Calculated properties

Compound & Symmetry & Case & Method & Remark & Result \\
\hline
HCOO adsorbed on Ir(111) precovered with 1.2 (EtCp) per nm² & - & 1.61 nm² cell & RPBE//rev-vdW-DF2 & the same calculation in rev-vdW-DF2 missed its lab check on clean surfaces; the clean surface's cell may differ in width & change in adsorbate binding energy from the clean surface (positive = weakened, negative = strengthened) 0.10 eV \\
cubic NiAl & Pm$\bar{3}$m, cubic & freestanding (111) thin film (t = 1.07 nm), 13-atomic-layer slab, Al termination on both surfaces, ordered N overlayer adsorbed on the upper one at a coverage of 7.1 atoms/nm², 300 K, current ∥ [10$\bar{1}$] & r2SCAN & not checked against measurements & fraction of bulk conductivity at the same constant scattering time 0.258 \\
rutile TiO2 & P42/mnm & vacancy of O, charge 0, spin 1, about C1 symmetry, nucleus: Ti with 6 O at 1.98 to 2.05 Å, 7.52 Å from the atom with the most spin & HSE06 & - & site spin magnetisation (Voronoi-cell integration) 0.692 electrons; spin-up minus spin-down s occupation in the atom's PAW sphere 0.006 electrons; p contribution to the site's PAW-sphere spin magnetisation 0.006 electrons; d-projected spin magnetization within the atom's PAW sphere 0.676 electrons \\
interstitial O at the Σ3 (112)[1-10] symmetric tilt grain boundary in rock-salt TiN & - & one solute per 0.88 nm² of boundary area & r2SCAN & not checked against measurements & segregation energy at the most stable site, relative to an interstitial site in bulk TiN (negative = favourable) -5.61 eV \\
Si(100)-(2×1), with one Cl on each dimer atom & - & one impact of a neutral 50 eV Ar atom, incident at 55° from the normal, on a line that passes 0.91 Å from Cl 1.9 Å above the top and 1.65 Å from Si 1.2 Å below the top, slab at 0 K, depths below the host's highest atom, negative above it & r2SCAN molecular dynamics & one trajectory, not a mean & projectile kinetic energy E$_{k}$ at time 344.4 fs 3.07 eV \\
aqueous conversion of [WF4(OH)(H2O)]⁻ (octahedral, triplet) to [WF4(OH)(H2O)]⁻ (octahedral, singlet) & - & - & PBE0-D3(BJ)/SMD//B3LYP-D4 with no outer waters & not checked against measurements & standard Gibbs free energy change at 25 °C 86.6 kJ mol⁻¹ \\
amorphous indium gallium zinc oxide with an atomic ratio of In:Ga:Zn = 2:3:1 & - & Ga atom (bonded to 5 O; 3.44 Å from the defect) at interstitial H (charge +1; as a hydroxyl; nearest metals Zn at 2.5 Å, In at 2.7 Å, Zn at 2.7 Å, In at 2.8 Å and Ga at 3.1 Å) & r2SCAN & not checked against measurements; a learned potential made the glass; includes a lasting rearrangement of the glass; without the cell's charged background, about 0.2 eV higher per unit of positive charge; with the core hole its sign may differ & initial-state chemical shift of the Ga 1s binding energy from its mean in the defect-free film 0.27 eV; Ga 1s BE shift (initial state only, same atom, defective minus pristine) 0.05 eV \\
bixbyite In$_{2}$O$_{3}$ & Ia$\bar{3}$, cubic & nitrogen–zinc defect pair (N$_\text{O}$–Zn$_\text{In}$), Q = +2, S = 1, In site, CN 6, avg. d(In–O) = 2.19 Å, ~C1 & r2SCAN on HSE06 geometries & such values missed their lab check; not corrected for spin contamination & axial ZFS D$_{SS}$ from the spin-spin interaction alone 34533 MHz; magnitude of the transverse zero-field splitting from dipolar spin-spin coupling alone 374 MHz \\